At the r²SCAN+rVV10//rev-vdW-DF2 level, the H-elimination step cyclo[CCCH2CH2CH(O)CHCH2CH2]* → cyclo[CCCH2CH2CCH(O)CH2CH2]* + H* on an Ir(211) slab (remark: not checked against measurements) shows a ΔEr (each adsorbed species calculated separately) of -0.16 eV.

According to DFT-r2SCAN, As on Si's site next to Zr on Si's site in α-quartz SiO2 in P3221 (charge +1, atom: As with 4 O at 1.66 to 1.69 Å, part of the defect) has a net Bader charge on As in the ground state of 2.81 e.

At the HSE06-D3(BJ)//r²SCAN+rVV10 level, the reaction [C5H7O2]* + Ru(dmpd)2 → dmpd* + [C5H7O2]Ru(dmpd) (Ru(dmpd)2 = bis(2,4-dimethylpentadienyl)ruthenium) at a full inhibitor layer of acetylacetone (enol) (bound by Hacac + NH2* → C5H7O2* + NH3; 3.4 per nm²), less one molecule per cell, on amorphous Si3N4 with 4.3 NH2 and 4.3 NH per nm² (1.16 nm² cell) (remark: not checked against measurements; from a constrained structure, not a true saddle; its edge-sharing tetrahedra may be unusually reactive; one patch of a glass that a learned potential made; the slab has a lower form) shows an apparent barrier (transition state vs. separated reactants) of 6.70 eV and a transition-state energy relative to the adsorbed state of 7.51 eV.

According to DFT (LDA), Ga0.75Sc0.25N (wurtzite), Y content 2.08% of cation sites (zero external stress, random alloy modelled by one Ga35Sc12YN48 SQS) (remark: not checked against measurements) has a thickness-mode electromechanical coupling coefficient kt² of 8.5 %.